DFT results

Crystal; Symmetry; System; Theory; Shortest N-Cu interatomic distance [Å]
Cu; Fm3̄m; substitutional-interstitial Ta-N pair (Ta on the Cu site), 108-site supercell, pair separation 4.11 Å, 1 common host neighbor, N coordinated by 6 Cu; r²SCAN; 1.89